Simulation summary

PNO2F6 (C2/m, monoclinic), pressure: 3 GPa
functional: rVV10
volume: 10.7 Å³/atom

Mn2Ge2STe3 (R3m)
functional: PBEsol
remark: not the ground state
spin polarisation near the Fermi level: -14.62 %
largest spin moment on one atom: 4.258 μB

CuMgF4 (P2_1/c, monoclinic)
functional: PBEsol
remark: without LO-TO splitting
highest zone-center phonon: 528 cm-1

TiAg2CdS4 (I-4, tetragonal)
functional: r²SCAN+D3(BJ)-ATM
static dielectric constant: 11.0

LiInTe2 (P-3m1), -1.5% uniaxial strain along [11-20]
functional: HSE06
lowest optical phonon at the zone centre (negative if imaginary): 82.93 cm⁻¹

ordered Ge0.125Si0.875 (I-42m, tetragonal)
functional: GFN1-xTB (tight binding)
volume: 22.3 Å³/atom

LiSe (Immm, orthorhombic)
functional: r2SCAN
volume: 19.2 Å³/atom

GaSc3AlN5 (P1)
functional: r2SCAN
remark: doubtful
hole mass (harmonic mean over directions): 3.263 m_e